Simulation summary

- 4H polytype of SiC (P6₃mc) in which cadmium occupies 1.56% of the carbon sites (7.6×10²⁰ dopants per cm³), periodic array of neutral dopants, site beside 4 Si (hexagonal), at the undoped r2SCAN lattice, site symmetry 3m, no spin-orbit coupling: r2SCAN (remark: not checked against measurements) Cd share of the CB edge 3.5 %, difference in conduction band edge energy between spin channels (minority minus majority) 0.034 eV